Calculated properties

compound  symmetry  case  functional  remark  result
formation of Pt(CH3C(O)CHC(CH2)O)(acac)* and H* from Pt(acac)2* on Pt(111)  -  acac: acetylacetonate  r2SCAN+rVV10//rev-vdW-DF2  this method puts whole depositions too far uphill  reaction energy (each species adsorbed separately) -0.57 eV
amorphous In2O3  -  In atom (with a share of the trapped electrons; neighbours O at 2.07, 2.07, 2.23 and 2.47 Å; nearest metal In at 2.84 Å; 1.63 Å from the defect) at an O vacancy with one H 2.1 Å away (charge -1; as H on metal; the missing O was bonded to 3 In; the metals nearest to the vacant site are In at 1.6 Å, In at 1.8 Å, In at 2.1 Å, In at 3.6 Å and In at 3.8 Å)  r2SCAN  such values missed their lab check, which had only other elements; a learned potential made the glass; it may ionize in a larger cell; metals trap two of the electrons, and in HSE06 such forms are almost never as stable as charge +1  quadrupole coupling C_Q of ¹¹⁵In 253 MHz; field-gradient asymmetry η 0.42
isolated Nb atom on defective free-standing ML InSe (one V_Se, upper face)  -  -  HSE06+rVV10 on r2SCAN+rVV10 geometries  the same calculation in r2SCAN+rVV10 missed its lab check; the highest hop lies on one face, not in the crossing  energy relative to the free atom (at the transition state for passing through) -2.20 eV; energy relative to an adatom on the pristine sheet (at the transition state for passing through) 0.24 eV
surface reaction AlH(CH3)2Cl(ads) + RuCl(CO)3(ads) → Ru(CH3)Cl(CO)3(ads) + AlH(CH3)Cl(ads) on Al/Ru-terminated RuAl(110)  -  -  RPBE//rev-vdW-DF2  this method puts whole depositions too far uphill  reaction energy (each species adsorbed separately) -0.85 eV
GaN(1-100)–SiO2 interface structure  -  Si atom (bonded to 3 O at 1.65 to 1.67 Å and 1 Si at 2.44 Å; 1.3 Å from the defect's centre; 5.7 Å into the amorphous SiO2 from the interface) at an O vacancy (charge 0; 5.5 Å into the amorphous SiO2 from the interface) in a stack  HSE06 ΔSCF  atoms' shifts narrowly missed their lab check; one small model of the interface; the frozen core made Si's shifts 12% too large in test molecules  core-level Si 2p binding-energy shift (relative to the same atom without the defect) -0.50 eV
amorphous In-Ga-Zn-O (In:Ga:Zn = 2:1:2)  -  In atom (neighbours O at 2.11, 2.14, 2.20, 2.23 and 2.37 Å; H at 1.92 Å; nearest metal Zn at 2.96 Å; 1.92 Å from the defect) at an O vacancy holding one H (charge -1; as H on metal; the missing O was bonded to 3 In and 1 Ga; nearest metals Ga at 1.8 Å, In at 2.2 Å, In at 2.4 Å, In at 2.5 Å and Ga at 3.4 Å)  LAK ΔSCF on r2SCAN geometries  not checked against measurements; a learned potential made the glass; it may ionize in a larger cell; metals trap two of the electrons, and in HSE06 such forms are almost never as stable as charge +1; without the cell's charged background, about 0.2 eV higher per unit of positive charge  core-level In 3d binding-energy shift (relative to its element's mean in the defect-free film) -0.42 eV
Ru(0001), with a quarter layer of O in hcp hollows (2×2)  -  surface Ru atom (bonded to O and 9 Ru, and to Zn of the adsorbate; 1.2 Å below the adsorbate-free surface's top heavy atom) beside intact adsorbed ZnEt2, coverage 0.57 per nm²  r2SCAN+rVV10  at best metastable, as a reacted form is lower  bond length Ru-O 2.03 Å; shortest bond length Ru-Ru 2.54 Å; longest bond length Ru-Ru 2.86 Å; bond length Ru-Zn (to the adsorbate) 2.95 Å
silicon  -  substitutional selenium atom neighboring a substitutional tin atom (Se_{Si}–Sn_{Si}), most favourable atomic arrangement for each defect charge  HSE06  -  transition level above valence band (+1/0) 0.93 eV; pressure coefficient of the transition level's height above the valence band (+1/0) -9 meV/GPa; pressure coefficient of the transition level's depth below the conduction band (+1/0) -9 meV/GPa
unmodified silver (111)  -  ordered monolayer of the phosphonic acid C11H25O4P (R-PO(OH)2 → RPO3H* + ½ H2, R = 11-hydroxyundecyl), Γ = 3.47 molecules nm⁻², 1/cell  r2SCAN+rVV10 on rev-vdW-DF2 geometries  this kind of calculation missed its lab check; such changes were mostly too negative  change in work function on coating -0.05 eV
trinickel silicide  Pm-3m  single additional Si atom, on a Ni site, having kicked out the Ni atom  RPBE + dilute-defect thermodynamics  not checked against measurements; may not be converged with the cell's size  effective formation energy at low temperature (stoichiometric crystal) 3.87 eV
gaseous NiCl2(OMe2)  -  name: dichloro(dimethyl ether)nickel  G0W0@ωB97X-D3(BJ)//ωB97X-D3(BJ)  not checked against measurements  binding energy of occupied level 25 (counted from the highest, with levels of like energy grouped) 15.4 eV; binding energy of occupied level 26 (counted from the highest, with levels of like energy grouped) 15.5 eV; binding energy of occupied level 27 (counted from the highest, with levels of like energy grouped) 17.7 eV; binding energy of occupied level 28 (counted from the highest, with levels of like energy grouped) 17.8 eV; binding energy of occupied level 29 (counted from the highest, with levels of like energy grouped) 18.1 eV; binding energy of occupied level 30 (counted from the highest, with levels of like energy grouped) 22.7 eV
bare W(110)  -  ordered monolayer of the phosphonic acid C18H39O3P (R-PO(OH)2 → RPO3H* + ½ H2, R = octadecyl), 3.54 molecules per nm², 1 per cell  rev-vdW-DF2  this kind of calculation missed its lab check; such tilts were far too large  tilt of the tails from the surface normal 50 degrees
a-Si2N2O  -  reaction Si-O + CH3OH → Si-OCH3 + H-O of one molecule with one Si-O bond, attack on Si bonded to 1 O and 3 N, cleaving one typical 1.64 Å bond to O that bridges 2 Si at 128°  PBE0-D3(BJ) on r2SCAN+rVV10 geometries  barely checked against measurements; a learned potential made the glass; probably about 0.2 eV too low, to judge by coupled cluster on molecules; the attacked bond doesn't fully break  transition-state energy (relative to the free gas and the empty glass) 3.33 eV
Nb_Mo in MoSi2(112) (tetragonal, Si-terminated, site depth 3.1 Å)  -  -  rev-vdW-DF2  -  height of Nb above the clean surface's top atoms -3.01 Å; displacement of Nb from the lattice site 0.06 Å; distance from Nb to the nearest Si 2.62 Å; distance from Nb to the nearest Mo 3.16 Å; Bader charge of Nb 0.69 e; largest displacement of a host atom 0.17 Å
amorphous AlOF  -  ligand transfer F* + HCOOH → HCOO* + HF, which hands HCOO to a top Al atom (originally bonded to 4 F and 2 O), 1.39 nm² cell  r2SCAN+rVV10  this method missed its lab check on barriers; a higher saddle may lie on the way; one site of one small amorphous model; other bonds change too; the barrier may be largely the molecule's release from another site; the product has a lower form; the starting site has a lower form  overall barrier (largest rise from any state to a later one, desorption included) 3.40 eV
Rh(Me-amd)(CO)2* → Rh(CH3NC(CH3)NCH2)(CO)2* + H* over Rh(111) at 7.6 preadsorbed CO per nm²  -  1.57 nm² cell, Me-amd: N,N'-dimethylacetamidinate  harmonic transition-state theory on rev-vdW-DF2  this method missed its lab check on clean surfaces' barriers; may be too fast, as any rise to the separated fragments isn't counted  log10 of the forward rate constant in s⁻¹ (200 °C) 11.8; log10 of the forward rate constant in s⁻¹ (300 °C) 12.4; log10 of the forward rate constant in s⁻¹ (400 °C) 12.8
β-Si3N4(0001) with 6.0 NH2 and 6.0 NH per nm²  -  reaction N-H* + CoCp(CO)2 → N-Co(CO)2* + CpH (first ligand exchange), 1.50 nm² cell  r2SCAN+rVV10  this method missed its lab check on barriers; the path ends above the lowest product, and the step's own rise may be far lower  overall barrier (largest rise from any state to a later one, desorption included) 2.32 eV
magnesium oxide  -  titanium atom occupying a magnesium lattice site neighboring hydrogen at an interstitial site (Ti_{Mg}–H_{i}), charge -1, spin 1, about C3v symmetry, nucleus: Ti with 1 H at 1.69 Å and 6 O at 2.23 to 2.25 Å, part of the defect and with the most spin  DD-PBE0 on HSE06 geometries  -  net spin on the atom (in its Voronoi cell) 1.647 electrons
CH3CH2I* → C2H5* + I* on ethylbenzene-precovered Mo(110) (1.7 molecules/nm²)  -  1.75 nm² cell, PhEt: ethylbenzene  optB88-vdW//rev-vdW-DF2  not checked against measurements; the search may have missed a lower arrangement of the layer  reaction energy (each species adsorbed separately) -1.95 eV
AlN(0001) with 75% F coverage relative to the top-layer Al sites  -  surface F atom (bonded to Al; 0.1 Å below the adsorbate-free surface's top heavy atom; one of 4 alike) beside intact adsorbed TiCl4, at a coverage of 1.00/nm²  PBEsol ΔSCF on r2SCAN+rVV10 geometries  its lab check passed, but had no case like this; the slab has an unscreened polarization field; the slab's own field lowers the top's lines by roughly 0.55 eV against the substrate's; a bond of the surface opens  core-level F 1s binding energy (from the vacuum level of the adsorbate-free surface, calibrated to one measured line) 690.00 eV
luzonite Ga3AlAs4  -  Bi-on-Al substitution, alloy with ordered site occupancies  HSE06  -  highest stable charge 2 e; lowest stable charge 0.00 e
monoclinic zirconia  -  chlorine atom occupying an oxygen lattice site neighboring a scandium atom occupying a zirconium lattice site (Cl_{O}–Sc_{Zr}), net charge +2, oxygen site of coordination number 3, defect symmetry C1  RPBE at r2SCAN's lattice  -  bond length Cl-O (at the defect) 1.774 Å
dried amorphous SiO2, with strained, exposed Si and 1.4 free OH per nm²  -  C atom (in C8H24N4Ta; bonded to 3 H and N; one of 8 alike) of reacted Ta(NMe2)5 (split into C8H24N4Ta (on O) and C2H6N (on Si)), coverage 0.69 per nm²  r2SCAN ΔSCF on r2SCAN+rVV10 geometries  not checked against measurements; one small patch, and a learned potential made the glass; the surface is metastable, as it has a lower form; other products may be lower  core-level C 1s binding-energy shift (relative to C bonded to 3 H and N in gaseous Ta(NMe2)5) 0.20 eV
4H SiC (0001) slab with one H on every top Si atom  -  recoil ejection of C from the surface, kick 50° from the outward normal at a random open azimuth to the C atom with 4 C-Si bonds to the surface, 2.10 Å below the highest atom, 0.98 nm² cell at 0 K  r2SCAN  -  mean length of its C-Si bonds to the surface (before the kick) 1.88 Å
ruthenium monosilicide  Pm-3m  cadmium diffusion by exchange with a vacancy, substitutional on the Ru site, paired with V_Ru  optB86b-vdW on r2SCAN geometries  not checked against measurements; activation energies built on it missed their lab check  migration barrier (in all three dimensions) 3.41 eV; top of the highest hop in which the guest moves (above the lowest guest-vacancy pair) 3.45 eV
bare Co(0001)  -  O atom (bonded to C, and to 3 Co of the surface) of intact adsorbed acetone, coverage 1.19 per nm²  RPBE ΔSCF on r2SCAN+rVV10 geometries  -  core-level O 1s binding energy (from the Fermi level, calibrated to one measured line) 531.46 eV
rs-CaO (16-f.u. supercell, 1 Ca replaced with Be)  -  stress-free R3m crystal, a ≤ b ≤ c along the pseudocubic cell edges  PBEsol  not checked against measurements; includes local shifts around the defects  mean polar displacement of Ca along a 0.031 Å; mean polar displacement of Ca along b 0.031 Å; mean polar displacement of Ca along c 0.031 Å; ionic polarization from formal charges 13.8 μC/cm²
2H-molybdenum diselenide  P63/mmc  calcium atom occupying a molybdenum lattice site (Ca_{Mo})  r2SCAN+rVV10 with HSE06 band edges  such peaks were too low in GaN  emission peak if radiative (hole capture at charge -2) 0.85 eV
the gas-phase protolysis Ni(CH2CHCH2)Cp + PH3 → Ni(PH2)Cp + CH3CHCH2  -  -  r2SCAN-D4//ωB97X-D3(BJ)  the same calculation in ωB97M-V missed its lab check on activation energies; the saddle lies below the separated products  activation enthalpy at 298 K (from separated reactants, singlet path) 43.6 kJ/mol
amorphous In-Ga-Zn-O (In:Ga:Zn = 10:1:1)  -  H atom (neighbours In at 1.92 Å (which has 5 O), In at 2.12 Å (5 O); nearest O at 2.42 and 2.45 Å) at interstitial H (charge -1; as H on metal; nearest metals In at 1.9 Å, In at 2.1 Å, Ga at 2.3 Å, Ga at 2.6 Å and In at 2.8 Å)  r2SCAN  such values missed their lab check, which had only other elements; a learned potential made the glass; usually not the lowest form at this charge  quadrupole coupling C_Q of ²H 0.043 MHz; field-gradient asymmetry η 0.24
fluorinated monoclinic HfO2(-111), with 18.3 F per nm²  -  F atom (bonded to Xe, and to Hf of the surface) of intact adsorbed XeF2, coverage 0.76 per nm²  r2SCAN+rVV10  the surface is metastable, as it has a lower form; a bond of the surface opens  bond length F-Xe 2.13 Å; bond length F-Hf (to the surface) 2.20 Å; height above the adsorbate-free surface's top heavy atom -0.1 Å
amorphous In-Ga-O with In:Ga = 3:1  -  O atom (bonded to 3 In and 1 Ga; 2.44 Å from the defect) at interstitial H (charge -1; as H on metal; nearest metals In at 1.9 Å, In at 1.9 Å, In at 2.4 Å, In at 3.1 Å and In at 3.2 Å)  LAK on r2SCAN geometries  such values missed their lab check; a learned potential made the glass; usually not the lowest form at this charge  quadrupole coupling C_Q of ¹⁷O -3.54 MHz